Calculated properties

We ran r2SCAN+rVV10 on the reaction Co(CO)3(NO) → Co(CO)2(NO)* + CO on amorphous SiO₂ with 4.1 OH per 100 Å² of surface (1.45 nm² cell) (remark: not checked against measurements; one patch of a glass that a learned potential made; the slab has a lower form) and found that its reaction energy to the adsorbed products, relative to the separated reactants is 0.78 eV, its reaction energy to the fully separated products, referenced to the separated reactants is 0.90 eV and its desorption energy of the gaseous by-product is 0.12 eV.
When the reaction [C4H9O3P]H* + Ru(EtCp)2 → [C4H9O3P]Ru(EtCp)* + EtCpH (Ru(EtCp)2 = bis(ethylcyclopentadienyl)ruthenium) at a full inhibitor layer of butylphosphonic acid (bound by BuPO3H2 + OH* → PC4H10O3* + H2O; 3.4 per nm²), less one molecule per cell, on amorphous MoO₃ with 4.1 × 10¹⁴ OH/cm² (model of Mo native oxide) (1.46 nm² cell) is calculated with rev-vdW-DF2//r2SCAN+rVV10 (remark: not checked against measurements; may be too low, as electrons probably enter the slab's coarsely sampled conduction band; one patch of a glass that a learned potential made; the reference layer relaxed to a lower form), the reaction energy to the adsorbed products, relative to the separated reactants is 0.18 eV and the reaction energy to the fully separated products, referenced to the separated reactants is 1.85 eV.
When the reaction C2H3O2* → C2H3O* + O* at a full inhibitor layer of acetic acid (bound by AcOH + OH* → C2H3O2* + H2O; 3.8 per nm²) on disordered RuO₂/Ru(0001) with 3.8 OH nm⁻², a stand-in for ruthenium's native oxide (1.57 nm² cell) is calculated with r2SCAN+rVV10 (remark: this method missed its lab check on layers' densities and losses; its electronic state is in doubt; one patch of a glass that a learned potential made; the products may lie far above their lowest places), the reaction energy ΔE, products in the adsorbed state is 1.71 eV.
We ran rev-vdW-DF2//r2SCAN+rVV10 on the reaction [C5H4N]* + MoO2Cl2 → Cl* + [C5H4N]MoO2Cl* at a full inhibitor layer of pyridine (bound by pyridine → C5H4N* + ½ H2; 5.2 per nm²) on bare cubic TaN(100), distorted (1.54 nm² cell) (remark: not checked against measurements; the ideal slab's distortion is peculiar to this cell; the reference layer relaxed to a lower form) and found that its reaction energy to the adsorbed products, relative to the separated reactants is 2.08 eV.
We ran optB88-vdW//r2SCAN+rVV10 on the reaction Mo(C6H6)(C6H6·H)* + H2 → MoH(C6H6)* + C6H6·H2 on a-Ta₂O₅ (4.7 OH nm⁻²) bearing O-Mo(C₆H₆)(C₆H₆·H)* from O-H* + Mo(C₆H₆)₂ → O-Mo(C₆H₆)(C₆H₆·H)* (1.27 nm² cell) (remark: not checked against measurements; one patch of a glass that a learned potential made; the slab has a lower form) and found that its reaction energy to the adsorbed products, relative to the separated reactants is -0.51 eV, its reaction energy to the fully separated products, referenced to the separated reactants is 1.63 eV, its annealed-surface reaction energy, separated reactants to separated products is 1.30 eV and its desorption energy of the gaseous by-product is 2.14 eV.
When the reaction C2H3O2* + H2O → AcOH + OH* at a full inhibitor layer of acetic acid (bound by AcOH + OH* → C2H3O2* + H2O; 6.7 per nm²) on amorphous HfO₂ with 6.7 OH per 100 Å² of surface (1.19 nm² cell) is calculated with rev-vdW-DF2//r2SCAN+rVV10 (remark: r2SCAN+rVV10 missed its lab check on layers' densities and losses; one patch of a glass that a learned potential made), the reaction energy to the adsorbed products, relative to the separated reactants is 0.24 eV, the reaction energy to the fully separated products, referenced to the separated reactants is 0.87 eV and the desorption energy of the gaseous by-product is 0.63 eV.
When the reaction Si-H* + MoCl5 → Si-Cl* + MoHCl4 on Si0.5Ge0.5(100)-(2×1), with one H on each dimer atom (1.22 nm² cell) is calculated with optB88-vdW//r2SCAN+rVV10 (remark: not checked against measurements; one random arrangement of the alloy), the reaction energy to the adsorbed products, relative to the separated reactants is -0.81 eV, the reaction energy to the fully separated products, referenced to the separated reactants is -0.15 eV and the desorption energy of the gaseous by-product is 0.66 eV.
When the reaction RuCpEt(CO)2 → Ru(C5H5)Et(CO)* + CO* (RuCpEt(CO)2 = dicarbonyl(cyclopentadienyl)(ethyl)ruthenium) at a full inhibitor layer of aniline (bound by aniline → C6H6N* + ½ H2; 4.5 per nm²), less one molecule per cell, on pristine TiN(100) (1.78 nm² cell) is calculated with rev-vdW-DF2//r2SCAN+rVV10 (remark: not checked against measurements), the reaction energy to the adsorbed products, relative to the separated reactants is 1.05 eV.
When the reaction SiC4H10* + SiC4H9* + H* → Si2C4H11* + C4H9* at a full inhibitor layer of butylsilane (bound by SiH3(nBu) → SiC4H10* + H2; 6.3 per nm²) on clean ruthenium (0001) surface (1.57 nm² cell) is calculated with r2SCAN+rVV10 (remark: this method missed its lab check on layers' densities and losses; the products may lie far above their lowest places), the reaction energy ΔE, products in the adsorbed state is 2.08 eV.
When the reaction Mo(CO)6 → Mo(CO)5* + CO at a full inhibitor layer of octylphosphonic acid (bound by OctPO3H2 → OctPO3H2*; 4.5 per nm²), less one molecule per cell, on amorphous Al₂O₃ with 7.2 OH per 100 Å² of surface (1.11 nm² cell) is calculated with rev-vdW-DF2//r2SCAN+rVV10 (remark: not checked against measurements; one patch of a glass that a learned potential made; the reference layer relaxed to a lower form; the slab has a lower form), the reaction energy to the adsorbed products, relative to the separated reactants is 1.53 eV.
When the reaction O-H* + Hf(NMe2)4 → O-Hf(NMe2)3* + HNMe2 (Hf(NMe2)4 = tetrakis(dimethylamido)hafnium) at a full inhibitor layer of 3-hexyne (bound by hexyne + H* → C6H11*; 2.7 per nm²) on amorphous WO3 with 4.1 OH per nm² (a model of tungsten's native oxide) (1.46 nm² cell) is calculated with HSE06-D3(BJ)//r2SCAN+rVV10 (remark: not checked against measurements; a surface atom is drawn up, over an unknown barrier; its electronic state is in doubt; may be too low, as electrons probably enter the slab's coarsely sampled conduction band; one patch of a glass that a learned potential made), the reaction energy to the adsorbed products, relative to the separated reactants is 1.08 eV and the reaction energy to the fully separated products, referenced to the separated reactants is 0.47 eV.
When the reaction Ru(tmm)(CO)3 → C7H5O3Ru* + H* (by C-H scission, and then H2O leaves to the gas; Ru(tmm)(CO)3 = tricarbonyl(trimethylenemethane)ruthenium) at a full inhibitor layer of 3-hexyne (bound by hexyne + H* → C6H11*; 2.8 per nm²) on native oxide of Co metal (wurtzite CoO(0001) model, 5.7 bridging OH groups per nm²) (1.40 nm² cell) is calculated with HSE06-D3(BJ)//r2SCAN+rVV10 (remark: not checked against measurements), the reaction energy to the adsorbed products, relative to the separated reactants is 2.34 eV and the reaction energy to the fully separated products, referenced to the separated reactants is 3.58 eV.
We ran r2SCAN+rVV10 on the reaction [C4H9O3P]H* + Hf(NMe2)4 → [C4H9O3P]Hf(NMe2)3* + HNMe2 (Hf(NMe2)4 = tetrakis(dimethylamido)hafnium) at a full inhibitor layer of butylphosphonic acid (bound by BuPO3H2 → PC4H10O3* + ½ H2; 4.8 per nm²), less one molecule per cell, on clean platinum (111) surface (1.67 nm² cell) (remark: not checked against measurements; the reference layer relaxed to a lower form) and found that its reaction energy to the adsorbed products, relative to the separated reactants is -2.90 eV and its reaction energy to the fully separated products, referenced to the separated reactants is -1.66 eV.
We ran rev-vdW-DF2//r2SCAN+rVV10 on the reaction Ru(acac)2(CO)2 → C12H13O6Ru* + H* (by C-H scission; Ru(acac)2(CO)2 = bis(acetylacetonato)dicarbonylruthenium) on clean molybdenum (110) surface (1.54 nm² cell) (remark: not checked against measurements) and found that its reaction energy from the separated reactants to the adsorbed products, with the surface annealed is -5.95 eV.
We ran rev-vdW-DF2//r2SCAN+rVV10 on the reaction Hf(NMe2)4 → Hf(NMe2)3* + NMe2* (with further changes of bonds; Hf(NMe2)4 = tetrakis(dimethylamido)hafnium) on clean NiSi(010) (Pnma setting, b the shortest axis) (1.13 nm² cell) (remark: not checked against measurements; other bonds change too; the slab has a lower form) and found that its reaction energy to the adsorbed products, relative to the separated reactants is -3.29 eV.
When the reaction N-H* + HfCp(NMe2)3 → N-Hf(C5H5)(NMe2)2* + HNMe2 (HfCp(NMe2)3 = (cyclopentadienyl)tris(dimethylamido)hafnium) on dimerized Si(100)-(2×1) slab bearing one NH₂ per dimer along one side of the row and one H per dimer along the other (1.18 nm² cell) is calculated with optB88-vdW//r2SCAN+rVV10 (remark: not checked against measurements), the reaction energy to the adsorbed products, relative to the separated reactants is -0.93 eV, the reaction energy to the fully separated products, referenced to the separated reactants is -0.74 eV and the desorption energy of the gaseous by-product is 0.19 eV.